[HISS + transition-state theory with r²SCAN prefactors] H at an interstitial site in amorphous InGaZnO₄ formed by cooling at 3 K/ps, average over samples (remark: a learned potential made the glass; the activation energy is too high, to judge by measurements): log₁₀ Dq (cm² s⁻¹), q = +1, at 100 °C = -19.0, log₁₀ Dq (cm² s⁻¹), q = +1, at 200 °C = -15.3, log₁₀ Dq (cm² s⁻¹), q = +1, at 300 °C = -12.9, log₁₀ Dq (cm² s⁻¹), q = +1, at 400 °C = -11.1